When GeWO$_{4}$ (C2/c) is calculated with HSE06, the calculated least direct gap is 2.65 eV and the calculated band gap with spin-orbit coupling is 2.57 eV.
When EuI3O9 (P21/c) is calculated with HSE06, the calculated least direct gap is 2.68 eV.
We ran HSE06 on PuCdF$_{5}$ (C2/c) and found that its calculated least direct gap is 3.12 eV.
When KLiTiS3 (C2/c) is calculated with HSE06, the calculated least direct gap is 2.04 eV and the calculated band gap with spin-orbit coupling is 2.04 eV.
When GdAg3Cl6 (C2) is calculated with r2SCAN+rVV10, the calculated least direct gap is 2.55 eV.
When V$_{4}$Fe$_{2}$O$_{13}$ (P2$_{1}$/c) is calculated with HSE06, the calculated least direct gap is 3.62 eV.
We ran r2SCAN+U on Np$_{2}$O$_{2}$BrCl (P4mm) and found that its calculated least direct gap is 2.00 eV and its calculated band gap with spin-orbit coupling is 1.56 eV.
We ran HSE06 on Cu$_{2}$NaK$_{2}$Cl$_{6}$ (C2/m) and found that its calculated least direct gap is 0.40 eV.
We ran HSE06 on PtAcCsO$_{3}$ (C2/m) and found that its calculated least direct gap is 2.45 eV, its calculated band gap with spin-orbit coupling is 2.11 eV and its calculated least direct gap with spin-orbit coupling is 2.37 eV.
When SrCo$_{2}$As$_{2}$O$_{8}$ (R$\bar{3}$) is calculated with HSE06, the calculated least direct gap is 4.17 eV.
We ran HSE06 on Li2CoGaF8 (Cmmm) and found that its calculated least direct gap is 4.37 eV.
When GeSiSe$_{3}$ (C2/m) is calculated with HSE06, the calculated least direct gap is 1.57 eV and the calculated band gap with spin-orbit coupling is 1.53 eV.
We ran HSE06 on KCe3Br8 (C2/m) and found that its calculated least direct gap is 1.10 eV.
We ran HSE06 on C$_{12}$H$_{19}$BiCl$_{2}$N$_{2}$ (P$\bar{1}$) and found that its calculated least direct gap is 4.70 eV, its calculated band gap with spin-orbit coupling is 4.34 eV and its calculated least direct gap with spin-orbit coupling is 4.34 eV.
We ran HSE06 on Cu$_{3}$Al$_{2}$Se$_{6}$O$_{18}$ (P2$_{1}$/c) and found that its calculated least direct gap is 3.18 eV.
We ran HSE06 on PuLa$_{2}$K$_{3}$S$_{6}$ (C2/m) and found that its calculated least direct gap is 2.87 eV.
We ran HSE06 on IrAlCaO$_{6}$ (P$\bar{3}$1c) and found that its calculated least direct gap is 0.63 eV.
When PaKCs$_{2}$Se$_{4}$ (P2/m) is calculated with HSE06, the calculated least direct gap is 2.44 eV, the calculated band gap with spin-orbit coupling is 1.99 eV and the calculated least direct gap with spin-orbit coupling is 2.23 eV.
When Ga$_{2}$MgTe$_{4}$ (P$\bar{4}$2m) is calculated with HSE06, the calculated least direct gap is 1.48 eV, the calculated band gap with spin-orbit coupling is 1.21 eV and the calculated least direct gap with spin-orbit coupling is 1.21 eV.
We ran HSE06 on C$_{12}$H$_{13}$CuN$_{3}$O$_{8}$ (P$\bar{1}$) and found that its calculated least direct gap is 3.65 eV.
When Cr$_{2}$NaK$_{3}$Cl$_{9}$ (P$\bar{3}$m1) is calculated with HSE06, the calculated least direct gap is 0.51 eV.
We ran HSE06 on orthorhombic AlLuO$_{3}$ and found that its calculated least direct gap is 7.76 eV and its calculated band gap with spin-orbit coupling is 7.71 eV.
When C16H15ClN2OS (P-1) is calculated with HSE06, the calculated least direct gap is 3.44 eV and the calculated band gap with spin-orbit coupling is 3.44 eV.
When ordered Ba₀.₅Sr₀.₅V₂N₄ (P3̄1m) is calculated with HSE06, the calculated least direct gap is 2.36 eV and the calculated band gap with spin-orbit coupling is 2.27 eV.